Computed values

| Crystal | Space group | Theory | Formation energy [eV atom⁻¹] |
|---|---|---|---|
| LiScS2 | Cm | DFT (r2SCAN) | -2.0 |
| Fe6AlSi | P4/mmm | DFT (r2SCAN) | -0.2 |